Simulation summary

rev-vdW-DF2 gives atomic H adsorbed on Al/Ni-terminated NiAl(110) precovered with 8.5 CH3 per nm² (0.94 nm² cell) a shortest adsorbate-to-substrate H–Ni bond distance of 1.65 angstrom.